Relaxed structures from a DFT study of Cl on C's site next to Mg on Si's site in SiC (P63mc)

They can include metastable forms and reference structures, such as a clean host or a free molecule. Learned potentials proposed many of the starting structures, and made any amorphous part.

A periodic cell (C199ClMgSi199, charge +1), relaxed in r2SCAN:
400
Lattice="15.3893 0 0 -7.6947 13.3275 0 0 0 20.1545" pbc="T T T"
Si 1.567 2.707 0.002
Si 4.622 2.679 -0.001
Si 7.694 2.673 0
Si 10.766 2.679 -0.001
Si 13.821 2.707 0.002
Si -0.001 5.33 0.001
Si -1.537 7.993 0
Si 1.536 7.993 0
Si 7.694 8 -0.002
Si -0.001 10.66 -0.001
C 1.722 2.755 1.81
C 13.666 2.755 1.81
Cl 7.694 13.296 1.827
C 3.108 0.005 1.886
C 6.17 0.005 1.886
C 9.219 0.005 1.886
C 12.28 0.005 1.886
C 4.657 2.666 1.889
C 7.694 2.67 1.888
C 10.731 2.666 1.889
C -0.001 5.318 1.888
C 6.163 5.339 1.886
C 9.226 5.339 1.886
C 3.107 5.367 1.882
C 12.281 5.367 1.882
C -1.538 7.994 1.889
C 1.537 7.994 1.889
C 4.62 7.997 1.885
C 7.694 8.007 1.891
C 10.768 7.997 1.885
C -6.144 10.645 1.888
C 6.142 10.645 1.888
C -3.071 10.66 1.891
C -0.001 10.662 1.889
C 3.07 10.66 1.891
Si 3.1 1.821 2.52
Si 6.17 1.786 2.523
Si 9.218 1.786 2.523
Si 12.288 1.821 2.52
Si 4.627 4.448 2.517
Si 7.694 4.445 2.52
Si 10.762 4.448 2.517
Si -1.589 4.452 2.496
Si 1.587 4.452 2.496
Si -3.082 7.113 2.521
Si -0.001 7.093 2.52
Si 3.081 7.113 2.521
Si 6.157 7.106 2.523
Si 9.232 7.106 2.523
Si -4.588 9.738 2.527
Si 4.587 9.738 2.527
Si -1.53 9.764 2.523
Si 1.529 9.764 2.523
Si 7.694 9.763 2.545
Si -3.029 12.437 2.526
Si -0.001 12.436 2.524
Si 3.028 12.437 2.526
Si -5.864 12.282 2.646
Si 5.863 12.282 2.646
Mg -0.001 2.15 2.659
C 3.081 1.778 4.423
C 6.159 1.776 4.419
C 9.23 1.776 4.419
C 12.307 1.778 4.423
C -1.542 4.428 4.41
C 1.541 4.428 4.41
C 4.619 4.442 4.415
C 7.694 4.442 4.416
C 10.769 4.442 4.415
C -3.078 7.103 4.416
C -0.001 7.101 4.414
C 3.077 7.103 4.416
C 6.155 7.107 4.417
C 9.233 7.107 4.417
C -4.614 9.766 4.421
C -1.538 9.769 4.417
C 1.537 9.769 4.417
C 4.613 9.766 4.421
C 7.694 9.772 4.43
C -6.139 12.424 4.444
C -3.071 12.437 4.419
C -0.001 12.436 4.417
C 3.07 12.437 4.419
C 6.138 12.424 4.444
C -0.001 1.76 4.636
Si 6.163 0.003 5.046
Si 9.225 0.003 5.046
Si 4.619 2.668 5.045
Si 7.694 2.667 5.044
Si 10.769 2.668 5.045
Si -0.001 5.317 5.029
Si 3.073 5.32 5.039
Si 6.155 5.327 5.042
Si 9.233 5.327 5.042
Si 12.315 5.32 5.039
Si -1.537 7.988 5.041
Si 1.536 7.988 5.041
Si 4.612 7.984 5.047
Si 7.694 7.984 5.049
Si 10.776 7.984 5.047
Si -3.07 10.657 5.048
Si -0.001 10.658 5.043
Si 3.069 10.657 5.048
Si -0.001 0.019 5.082
Si 3.103 0.02 5.065
Si 12.285 0.02 5.065
Si 1.532 2.653 5.085
Si 13.856 2.653 5.085
Si 6.15 10.635 5.074
Si 9.238 10.635 5.074
C 6.156 -0.001 6.932
C 9.232 -0.001 6.932
C 4.62 2.666 6.935
C 7.694 2.665 6.932
C 10.768 2.666 6.935
C -0.001 5.324 6.925
C 3.079 5.328 6.931
C 6.156 5.33 6.93
C 9.233 5.33 6.93
C 12.309 5.328 6.931
C -1.539 7.992 6.928
C 1.538 7.992 6.928
C 4.615 7.993 6.932
C 7.694 7.993 6.934
C 10.773 7.993 6.932
C -3.077 10.659 6.932
C -0.001 10.659 6.93
C 3.076 10.659 6.932
C 6.153 10.653 6.946
C 9.235 10.653 6.946
C -4.615 13.326 6.941
C 4.614 13.326 6.941
C 1.557 2.672 6.971
C 13.831 2.672 6.971
C 7.694 13.293 6.962
Si 1.537 0.888 7.575
Si 4.621 0.892 7.568
Si 7.694 0.889 7.563
Si 10.768 0.892 7.568
Si 13.851 0.888 7.575
Si -0.001 3.551 7.572
Si 3.085 3.556 7.579
Si 6.157 3.553 7.563
Si 9.232 3.553 7.563
Si 12.303 3.556 7.579
Si -1.538 6.213 7.558
Si 1.537 6.213 7.558
Si 4.615 6.215 7.561
Si 7.694 6.214 7.563
Si 10.774 6.215 7.561
Si -3.076 8.88 7.562
Si -0.001 8.881 7.56
Si 3.075 8.88 7.562
Si 6.153 8.874 7.57
Si 9.236 8.874 7.57
Si -4.613 11.547 7.569
Si -1.537 11.549 7.562
Si 1.536 11.549 7.562
Si 4.612 11.547 7.569
Si 7.694 11.536 7.587
C 1.538 0.885 9.466
C 4.617 0.889 9.46
C 7.694 0.888 9.456
C 10.771 0.889 9.46
C 13.85 0.885 9.466
C -0.001 3.554 9.465
C 3.084 3.556 9.47
C 6.157 3.554 9.457
C 9.232 3.554 9.457
C 12.304 3.556 9.47
C -1.54 6.217 9.454
C 1.539 6.217 9.454
C 4.617 6.219 9.456
C 7.694 6.218 9.456
C 10.772 6.219 9.456
C -3.078 8.883 9.455
C -0.001 8.884 9.454
C 3.077 8.883 9.455
C 6.155 8.881 9.46
C 9.234 8.881 9.46
C -4.617 11.548 9.46
C -1.539 11.55 9.455
C 1.538 11.55 9.455
C 4.616 11.548 9.46
C 7.694 11.54 9.473
Si 3.079 -0.001 10.082
Si 6.156 -0.001 10.079
Si 9.232 -0.001 10.079
Si 12.31 -0.001 10.082
Si -1.541 2.667 10.082
Si 1.54 2.667 10.082
Si 4.619 2.667 10.083
Si 7.694 2.666 10.079
Si 10.769 2.667 10.083
Si -3.079 5.332 10.081
Si -0.001 5.331 10.079
Si 3.078 5.332 10.081
Si 6.155 5.33 10.078
Si 9.233 5.33 10.079
Si -4.616 7.993 10.079
Si -1.539 7.994 10.076
Si 1.537 7.994 10.076
Si 4.615 7.993 10.079
Si 7.694 7.993 10.081
Si -6.154 10.657 10.085
Si -3.076 10.659 10.078
Si -0.001 10.66 10.077
Si 3.075 10.659 10.078
Si 6.153 10.657 10.085
Si 7.694 13.324 10.085
C -0.001 -0.001 11.972
C 3.079 -0.001 11.97
C 6.156 0 11.966
C 9.232 0 11.966
C 12.31 -0.001 11.97
C -1.54 2.666 11.97
C 1.539 2.666 11.97
C 4.619 2.666 11.97
C 7.694 2.666 11.966
C 10.769 2.666 11.97
C -3.079 5.334 11.969
C -0.001 5.333 11.967
C 3.078 5.334 11.969
C 6.155 5.332 11.967
C 9.233 5.332 11.967
C -4.617 7.997 11.967
C -1.539 7.997 11.966
C 1.538 7.997 11.966
C 4.616 7.996 11.967
C 7.694 7.996 11.968
C -6.154 10.661 11.972
C -3.077 10.661 11.966
C -0.001 10.662 11.966
C 3.076 10.661 11.966
C 6.153 10.661 11.972
Si -0.001 1.778 12.595
Si 3.079 1.779 12.594
Si 6.157 1.777 12.596
Si 9.231 1.777 12.596
Si 12.309 1.779 12.594
Si -1.539 4.446 12.594
Si 1.538 4.446 12.594
Si 4.617 4.444 12.596
Si 7.694 4.443 12.595
Si 10.771 4.444 12.596
Si -3.077 7.11 12.595
Si -0.001 7.109 12.595
Si 3.076 7.11 12.595
Si 6.154 7.108 12.596
Si 9.234 7.108 12.596
Si -4.614 9.772 12.594
Si -1.538 9.773 12.595
Si 1.537 9.773 12.595
Si 4.613 9.772 12.594
Si 7.694 9.772 12.595
Si -6.156 12.44 12.596
Si -3.075 12.438 12.594
Si -0.001 12.438 12.595
Si 3.074 12.438 12.594
Si 6.154 12.44 12.596
C -0.001 1.78 14.494
C 3.079 1.78 14.489
C 6.157 1.777 14.489
C 9.231 1.777 14.489
C 12.309 1.78 14.489
C -1.54 4.449 14.487
C 1.539 4.449 14.487
C 4.617 4.445 14.49
C 7.694 4.444 14.491
C 10.771 4.445 14.49
C -3.078 7.113 14.489
C -0.001 7.111 14.491
C 3.077 7.113 14.489
C 6.155 7.11 14.492
C 9.233 7.11 14.492
C -4.613 9.774 14.489
C -1.538 9.775 14.491
C 1.537 9.775 14.491
C 4.612 9.774 14.489
C 7.694 9.775 14.49
C -6.156 12.441 14.495
C -3.074 12.439 14.489
C -0.001 12.439 14.492
C 3.073 12.439 14.489
C 6.155 12.441 14.495
Si -0.001 0.004 15.105
Si 3.086 0.002 15.1
Si 6.158 0.002 15.111
Si 9.23 0.002 15.111
Si 12.303 0.002 15.1
Si -1.543 2.675 15.101
Si 1.542 2.675 15.101
Si 4.621 2.668 15.107
Si 7.694 2.667 15.112
Si 10.767 2.668 15.107
Si -3.08 5.337 15.108
Si -0.001 5.335 15.111
Si 3.079 5.337 15.108
Si 6.156 5.333 15.112
Si 9.232 5.333 15.112
Si -4.616 7.998 15.111
Si -1.539 7.998 15.113
Si 1.538 7.998 15.113
Si 4.615 7.998 15.111
Si 7.694 7.996 15.111
Si -6.151 10.659 15.099
Si -3.075 10.662 15.11
Si -0.001 10.663 15.113
Si 3.074 10.662 15.11
Si 6.15 10.659 15.099
C -0.001 0.005 17.027
C 3.09 0 16.991
C 6.158 0.002 17.003
C 9.23 0.002 17.003
C 12.298 0 16.991
C -1.546 2.682 16.988
C 1.544 2.682 16.988
C 4.623 2.668 16.994
C 7.694 2.668 17.001
C 10.765 2.668 16.994
C -3.081 5.342 16.993
C -0.001 5.335 17
C 3.08 5.342 16.993
C 6.157 5.335 17.001
C 9.232 5.335 17.001
C -4.617 8.001 17.002
C -1.539 7.999 17.003
C 1.538 7.999 17.003
C 4.615 8.001 17.002
C 7.694 8 17.003
C -6.147 10.658 16.99
C -3.076 10.664 17.002
C -0.001 10.663 17.004
C 3.075 10.664 17.002
C 6.146 10.658 16.99
Si 1.578 0.918 17.582
Si 4.627 0.896 17.628
Si 7.694 0.894 17.631
Si 10.762 0.896 17.628
Si 13.81 0.918 17.582
Si -0.001 3.563 17.632
Si 3.094 3.57 17.618
Si 6.158 3.559 17.631
Si 9.23 3.559 17.631
Si 12.295 3.57 17.618
Si -1.54 6.222 17.632
Si 1.539 6.222 17.632
Si 4.618 6.223 17.629
Si 7.694 6.222 17.632
Si 10.77 6.223 17.629
Si -3.076 8.886 17.632
Si -0.001 8.886 17.634
Si 3.075 8.886 17.632
Si 6.153 8.881 17.628
Si 9.236 8.881 17.628
Si 7.694 11.513 17.578
Si -4.61 11.551 17.621
Si -1.537 11.553 17.632
Si 1.535 11.553 17.632
Si 4.609 11.551 17.621
C 1.569 0.909 19.494
C 4.619 0.894 19.529
C 7.694 0.894 19.528
C 10.77 0.894 19.529
C 13.819 0.909 19.494
C -0.001 3.554 19.525
C 3.1 3.571 19.492
C 6.16 3.56 19.526
C 9.228 3.56 19.526
C 12.288 3.571 19.492
C -1.541 6.221 19.528
C 1.54 6.221 19.528
C 4.623 6.229 19.523
C 7.694 6.229 19.529
C 10.765 6.229 19.523
C -3.077 8.887 19.53
C -0.001 8.886 19.531
C 3.076 8.887 19.53
C 6.156 8.893 19.529
C 9.232 8.893 19.529
C 7.694 11.528 19.492
C -4.612 11.552 19.524
C -1.538 11.554 19.531
C 1.537 11.554 19.531
C 4.611 11.552 19.524
Si -0.001 0.015 19.674
Si 3.087 5.339 20.147
Si 12.301 5.339 20.147
Si -4.615 7.997 20.149
Si 4.614 7.997 20.149
Si -6.136 10.66 20.136
Si 6.135 10.66 20.136
Si -4.6 13.323 20.139
Si 4.599 13.323 20.139
Si 6.161 0.004 20.15
Si 9.227 0.004 20.15
Si 6.157 5.336 20.151
Si 9.231 5.336 20.151
Si -3.068 10.659 20.151
Si 3.067 10.659 20.151

A periodic cell (C199ClMgSi199, net moment 1 μB), relaxed in r2SCAN:
400
Lattice="15.3893 0 0 -7.6947 13.3275 0 0 0 20.1545" pbc="T T T"
Si 7.694 2.667 -0.001
Si 6.156 5.332 0
Si 9.231 5.332 0
Si 4.617 7.997 -0.001
Si 7.694 7.996 0
Si 10.77 7.997 -0.001
Si -3.079 10.662 -0.002
Si 3.078 10.661 -0.002
Si 6.155 10.66 0
Si 9.232 10.66 -0.001
C 6.155 0 1.887
C 9.231 -0.001 1.884
C 1.539 2.664 1.885
C 4.617 2.666 1.886
C 7.692 2.666 1.887
C 10.768 2.666 1.885
C 13.847 2.664 1.883
C -0.002 5.333 1.885
C 3.079 5.332 1.887
C 6.154 5.331 1.89
C 9.23 5.332 1.889
C 12.308 5.333 1.885
C -1.541 7.999 1.884
C 1.539 7.998 1.885
C 4.616 7.996 1.889
C 7.693 7.996 1.889
C 10.77 7.997 1.887
C -3.079 10.662 1.887
C -0.001 10.662 1.886
C 3.077 10.66 1.886
C 6.154 10.659 1.888
C 9.232 10.66 1.887
C -4.616 13.325 1.883
C 4.614 13.324 1.884
C 7.694 13.324 1.884
Si -0.003 1.773 2.504
Si 3.081 1.773 2.506
Si 6.155 1.776 2.516
Si 9.229 1.775 2.514
Si 12.304 1.773 2.506
Si -1.545 4.442 2.504
Si 1.54 4.443 2.504
Si 4.617 4.442 2.517
Si 7.693 4.442 2.519
Si 10.768 4.443 2.515
Si -3.081 7.111 2.512
Si -0.002 7.114 2.504
Si 3.077 7.109 2.515
Si 6.155 7.108 2.52
Si 9.231 7.108 2.519
Si -4.618 9.774 2.517
Si -1.54 9.776 2.515
Si 1.538 9.775 2.515
Si 4.616 9.773 2.518
Si 7.693 9.773 2.519
Si -6.155 12.436 2.512
Si -3.077 12.438 2.515
Si -0.001 12.439 2.515
Si 3.074 12.437 2.513
Si 6.153 12.436 2.514
C -0.004 1.773 4.4
C 3.085 1.77 4.401
C 6.153 1.776 4.411
C 9.225 1.774 4.405
C 12.297 1.769 4.398
C -1.545 4.442 4.401
C 1.538 4.443 4.402
C 4.614 4.442 4.415
C 7.692 4.442 4.415
C 10.769 4.443 4.41
C -3.08 7.114 4.405
C -0.003 7.12 4.4
C 3.075 7.109 4.413
C 6.153 7.107 4.416
C 9.232 7.108 4.415
C -4.617 9.774 4.412
C -1.54 9.776 4.411
C 1.536 9.774 4.411
C 4.615 9.772 4.414
C 7.693 9.773 4.415
C -6.153 12.435 4.404
C -3.077 12.438 4.41
C -0.002 12.438 4.41
C 3.07 12.434 4.405
C 6.152 12.436 4.407
Si 9.23 -0.001 5.034
Si 1.551 2.652 4.987
Si 4.619 2.663 5.033
Si 7.691 2.664 5.036
Si 10.759 2.662 5.028
Si 13.826 2.652 4.998
Si -0.006 5.35 4.983
Si 3.078 5.334 5.03
Si 6.155 5.331 5.039
Si 9.231 5.331 5.039
Si 12.304 5.339 5.025
Si -1.546 8.004 5.029
Si 1.538 8.002 5.03
Si 4.616 7.997 5.037
Si 7.693 7.997 5.039
Si 10.769 7.999 5.035
Si -6.156 10.66 5.036
Si -3.08 10.663 5.035
Si -0.002 10.664 5.035
Si 3.075 10.662 5.034
Si 6.154 10.661 5.038
Si -4.615 13.319 5.031
Si -1.538 13.326 5.034
Si 4.607 13.319 5.027
Si 7.696 13.317 5.023
C 13.821 2.65 6.906
C 1.546 2.655 6.895
C 4.611 2.662 6.923
C 7.687 2.663 6.923
C 10.757 2.659 6.903
C -3.082 5.348 6.906
C -0.006 5.348 6.893
C 3.072 5.332 6.926
C 6.151 5.329 6.929
C 9.231 5.331 6.928
C -4.62 8.001 6.923
C -1.54 8.002 6.922
C 1.533 7.997 6.923
C 4.613 7.995 6.927
C 7.692 7.996 6.928
C -6.154 10.66 6.924
C -3.077 10.664 6.923
C -0.001 10.663 6.924
C 3.072 10.658 6.922
C 6.154 10.661 6.927
C -7.686 13.316 6.899
C -4.614 13.326 6.92
C -1.537 13.325 6.92
C 1.535 13.326 6.922
C 4.603 13.318 6.902
Si -0.017 3.547 7.212
Si 1.533 0.866 7.543
Si 3.084 3.557 7.55
Si -1.559 6.231 7.539
Si 1.542 6.229 7.544
Si 13.848 0.833 7.558
Si 4.622 0.881 7.555
Si 7.694 0.887 7.557
Si 10.773 0.889 7.551
Si 6.153 3.55 7.563
Si 9.225 3.551 7.56
Si 12.263 3.579 7.56
Si 4.618 6.221 7.56
Si 7.692 6.219 7.561
Si 10.765 6.227 7.563
Si -3.085 8.891 7.554
Si -0.004 8.893 7.555
Si 3.076 8.887 7.555
Si 6.155 8.885 7.56
Si 9.231 8.886 7.56
Si -4.617 11.546 7.561
Si 4.611 11.546 7.558
Si 7.697 11.543 7.563
Si -1.539 11.552 7.557
Si 1.538 11.553 7.557
C 13.855 0.667 9.364
C 1.538 0.829 9.429
C 4.636 0.873 9.444
C 10.778 0.892 9.446
Cl 0.062 3.585 9.429
C 3.113 3.575 9.438
C 12.122 3.671 9.366
C -1.564 6.252 9.446
C 7.697 0.887 9.453
C 6.151 3.55 9.456
C 9.185 3.555 9.453
C 1.542 6.247 9.454
C 4.609 6.218 9.455
C 7.684 6.221 9.454
C 10.751 6.259 9.457
C -3.088 8.896 9.451
C -0.003 8.895 9.454
C 3.077 8.882 9.451
C 6.152 8.877 9.454
C 9.229 8.884 9.454
C -4.607 11.536 9.455
C -1.537 11.549 9.453
C 4.593 11.508 9.452
C 7.716 11.512 9.456
C 1.538 11.552 9.453
Si 9.243 0.007 10.076
Si 4.635 2.642 10.097
Si 7.681 2.664 10.08
Si 10.738 2.694 10.055
Si 3.084 5.333 10.091
Si 6.153 5.326 10.079
Si 9.225 5.334 10.074
Si 12.263 5.331 10.072
Si -1.56 8.042 10.083
Si 1.548 8.038 10.085
Si 4.618 7.995 10.08
Si 7.692 7.995 10.077
Si 10.758 8.009 10.081
Si -6.149 10.649 10.081
Si -3.076 10.666 10.08
Si 0.001 10.675 10.08
Si 3.071 10.654 10.08
Si 6.157 10.655 10.074
Si -4.59 13.311 10.093
Si -1.527 13.323 10.078
Si 4.624 13.285 10.055
Si 7.674 13.29 10.067
Mg 13.553 2.492 10.179
Si -0.017 5.657 10.196
Si 2.033 2.364 10.296
C 0.005 0 11.968
C 6.159 0 11.97
C 9.238 0.002 11.967
C 12.317 0.004 11.964
C 1.535 2.668 12.033
C 4.64 2.671 11.987
C 7.699 2.664 11.97
C 10.777 2.669 11.964
C -3.08 5.336 11.969
C 3.078 5.331 11.972
C 6.156 5.333 11.968
C 9.233 5.333 11.966
C -0.004 5.35 11.995
C -4.617 8.002 11.97
C -1.54 8.005 11.972
C 1.54 8.006 11.973
C 4.616 7.997 11.968
C 7.694 7.997 11.967
C -6.153 10.658 11.971
C -3.074 10.66 11.97
C 0.002 10.666 11.97
C 3.078 10.663 11.969
C 6.156 10.662 11.966
C -4.61 13.304 11.985
C -1.533 2.672 12.178
Si -0.021 1.775 12.636
Si 3.106 1.76 12.607
Si 6.169 1.778 12.609
Si 9.243 1.781 12.595
Si 12.319 1.783 12.641
Si -1.558 4.428 12.633
Si 1.546 4.446 12.615
Si 4.628 4.441 12.607
Si 7.696 4.441 12.597
Si 10.773 4.441 12.598
Si -3.084 7.108 12.601
Si -0.001 7.142 12.632
Si 3.081 7.113 12.603
Si 6.158 7.109 12.597
Si 9.233 7.108 12.597
Si -4.616 9.776 12.603
Si -1.538 9.783 12.604
Si 1.543 9.786 12.605
Si 4.619 9.777 12.597
Si 7.695 9.774 12.597
Si -6.157 12.433 12.604
Si -3.072 12.432 12.608
Si 0.006 12.444 12.599
Si 3.087 12.446 12.595
Si 6.158 12.444 12.597
C 0.02 1.764 14.531
C 3.092 1.771 14.508
C 6.161 1.775 14.502
C 9.234 1.778 14.494
C 12.293 1.767 14.532
C 1.537 4.445 14.504
C 4.617 4.444 14.5
C 7.695 4.443 14.494
C 10.775 4.443 14.498
C -1.538 4.469 14.527
C -3.079 7.114 14.497
C 0.002 7.117 14.51
C 3.078 7.109 14.496
C 6.156 7.108 14.493
C 9.234 7.109 14.494
C -4.615 9.775 14.498
C -1.537 9.776 14.498
C 1.54 9.776 14.498
C 4.618 9.774 14.494
C 7.695 9.774 14.494
C -6.153 12.436 14.501
C -3.071 12.437 14.501
C 0.004 12.44 14.495
C 3.079 12.438 14.494
C 6.157 12.441 14.498
Si 6.16 -0.001 15.121
Si 9.237 0.002 15.115
Si -1.537 2.666 15.111
Si 1.548 2.657 15.128
Si 4.622 2.663 15.123
Si 7.698 2.666 15.118
Si 10.769 2.665 15.129
Si -3.079 5.338 15.129
Si -0.002 5.336 15.134
Si 3.079 5.332 15.123
Si 6.158 5.332 15.118
Si 9.235 5.331 15.116
Si -4.618 7.999 15.117
Si -1.544 8.002 15.124
Si 1.544 8.003 15.124
Si 4.62 7.999 15.117
Si 7.695 7.998 15.115
Si -6.155 10.662 15.118
Si -3.077 10.663 15.121
Si 0.002 10.666 15.119
Si 3.081 10.665 15.117
Si 6.157 10.665 15.116
Si -7.689 13.324 15.13
Si -4.613 13.324 15.122
Si 4.615 13.325 15.128
C 6.158 0 17.009
C 9.235 0.001 17.006
C -1.538 2.667 17.009
C 1.545 2.668 17.016
C 4.62 2.667 17.011
C 7.696 2.667 17.008
C 10.769 2.669 17.016
C 0.004 5.335 17.018
C 3.079 5.333 17.01
C 6.157 5.332 17.007
C 9.232 5.332 17.007
C 12.307 5.335 17.016
C -4.618 7.997 17.007
C -1.54 7.998 17.01
C 1.541 7.998 17.01
C 4.618 7.997 17.006
C 7.694 7.997 17.006
C -6.156 10.661 17.008
C -3.077 10.662 17.009
C 0.001 10.663 17.007
C 3.079 10.662 17.007
C 6.156 10.661 17.007
C -4.615 13.325 17.011
C 4.617 13.323 17.016
C 7.695 13.322 17.018
Si 1.54 0.887 17.638
Si 4.618 0.889 17.637
Si 7.696 0.89 17.636
Si 10.773 0.889 17.637
Si 13.851 0.889 17.637
Si 0 3.553 17.637
Si 3.081 3.555 17.64
Si 6.158 3.555 17.637
Si 9.233 3.556 17.639
Si 12.312 3.554 17.637
Si -1.54 6.22 17.639
Si 1.542 6.221 17.641
Si 4.619 6.221 17.636
Si 7.695 6.221 17.636
Si 10.769 6.221 17.639
Si -3.08 8.886 17.637
Si 0 8.887 17.637
Si 3.08 8.887 17.636
Si 6.157 8.885 17.635
Si 9.233 8.885 17.636
Si -4.617 11.549 17.637
Si 4.618 11.549 17.639
Si 7.694 11.548 17.639
Si -1.539 11.551 17.637
Si 1.541 11.552 17.635
C 1.539 0.888 19.533
C 4.617 0.889 19.532
C 7.695 0.89 19.531
C 10.772 0.889 19.532
C 13.85 0.888 19.532
C 0 3.554 19.533
C 3.08 3.556 19.534
C 6.156 3.556 19.532
C 9.231 3.556 19.534
C 12.31 3.555 19.532
C -1.54 6.221 19.533
C 1.54 6.221 19.534
C 4.618 6.22 19.532
C 7.693 6.22 19.532
C 10.769 6.221 19.533
C -3.08 8.885 19.532
C 0 8.886 19.531
C 3.079 8.885 19.531
C 6.155 8.884 19.531
C 9.232 8.884 19.531
C -4.618 11.549 19.532
C 4.617 11.548 19.533
C 7.694 11.547 19.534
C -1.539 11.55 19.532
C 1.539 11.55 19.53
Si 1.539 2.665 20.149
Si 13.848 2.665 20.149
Si -0.001 5.332 20.149
Si 6.156 0 20.152
Si 9.233 0 20.151
Si 4.618 2.666 20.152
Si 10.77 2.666 20.151
Si 3.08 5.332 20.152
Si 12.308 5.332 20.151
Si -1.541 7.998 20.15
Si 1.54 7.998 20.151
Si 0 10.663 20.152
Si -4.616 13.326 20.15
Si 4.616 13.326 20.15
Si 7.694 13.325 20.15
